Simulation summary

formula & space group & system & functional & remark & average volume per atom [Å3/atom] \\
\hline
ordered Hf0.5Zr0.5B2 & No. 191 & -3% biaxial strain in the (10-10) plane & HISS & - & 9.4 \\
TiMnAs & No. 189 & spins up-up-down & r²SCAN & doubtful & 14.7 \\
C20H10Br8O4 & P-1 & - & DFT-LDA & - & 13.2 \\
Ba3In2As2P2 & No. 8 & -1.5% biaxial strain in the (001) plane & GGA-PBEsol & - & 28.8 \\